DFT results

Within DFT-HSE06, titanium nitride fluoride in Imma, No. 74 is found to have an electronic permittivity of 4.92, a lowest optical vibration at Γ of -102 cm⁻¹ and a highest vibration at Γ, with the longitudinal shift of 876 cm⁻¹.
CsCd₄As₂I₃ in P4̄m2, No. 115 was studied in DFT-r2SCAN, where its volume equals 36.5 Å³ per atom.
CsLuO₂ in Ima2, No. 46 was studied in DFT-HSE06, where its calculated band gap equals 4.59 eV.
Within DFT-r2SCAN, Li₂CaSi in Pmmn, No. 59 is found to have a highest vibration at Γ, without the longitudinal shift of 417 cm⁻¹, a lowest optical vibration of 115 cm⁻¹ and a root-mean-square frequency of the vibrations of 261 cm⁻¹.
TlScGa₂O₆ in Cm, No. 8 was studied in DFT-HSE06, where its calculated band gap equals 3.07 eV.
Li₂AuAlAs₂ in Ibam, No. 72 was studied in r2SCAN+rVV10 (remark: without LO-TO splitting), where its highest zone-center phonon equals 359 cm⁻¹.
Within r2SCAN+rVV10, from the optical spectrum, Pd2IrTe4 in P2/m is found to have a plasma energy of the free electrons of 3.53 eV.
Within DFT-r2SCAN, TiPd₂ in Immm, No. 71 is found to have a magnetic moment of 0.00 μB per atom.
Within DFT-r2SCAN, half-Heusler MgNiSb in F-43m is found to have a density of 6.19 g/cm³, a cohesive energy of 3.41 eV/atom and a states at Fermi level of 0.476 per eV per atom.
Within r2SCAN+rVV10, In2Sn3I2 in P-4m2 is found to have a volume of 38.5 Å³ per atom.
Within r2SCAN+rVV10, Cs₂NaAlSb₂ in Ibam, No. 72 is found to have a magnetic moment of 0.00 μB per atom.
Within DFT-r2SCAN, AgLuS₂ in I4₁md, No. 109 is found to have an electronic permittivity of 7.08.